Computed values

| Crystal | Case | Functional | Remark | Momentum-transfer cross section at 100 eV [Å²] | Momentum-transfer cross section at 300 eV [Å²] | Momentum-transfer cross section at 1000 eV [Å²] | Momentum-transfer cross section at 3000 eV [Å²] |
|---|---|---|---|---|---|---|---|
| isolated system of one neutral calcium atom and one neutral indium atom | classical trajectories on the repulsive branch of the lowest potential curve found, at the stated c.m. energy | scalar-relativistic ωB97M-V | not checked against measurements | 4.58 | 2.67 | 1.40 | 0.700 |
| an isolated pair of neutral Li and C atoms | lowest electronic state found, classical scattering by the repulsive part of the potential, by centre-of-mass energy | scalar-relativistic ωB97M-V | not checked against measurements | 0.744 | 0.322 | 0.101 | 0.0259 |